Computed values

## wurtzite GaN (P63mc), Mg on Ga's site next to a vacancy of N, charge +1, spin 1/2, about Cs symmetry, nucleus: Ga with 3 N at 1.89 Å, 3.55 Å from the atom with the most spin
r2SCAN on HSE06 geometries results
remark: this charge is never the stable one; the isotropic part lacks core polarization; in a test radical the isotropic part was over 25% off the all-electron value
isotropic ⁶⁹Ga hyperfine coupling a: 0.37 MHz
axial ⁶⁹Ga hyperfine coupling b (A∥ = a + 2b): 23.2 MHz